| crystal | case | functional | remark | highest occupied eigenvalue aligned to the electrostatic vacuum potential on the atom's side [eV] | LUMO energy relative to the vacuum level on the atom's side [eV] |
|---|---|---|---|---|---|
| isolated Mn atom on free-standing monolayer h-BN with a 55-77 Stone-Wales defect | adsorbed state reached from the upper face, periodic substrate layer of 72 atoms | HSE06+rVV10 on r2SCAN+rVV10 geometries | the atom heals the defect | -4.11 | -2.14 |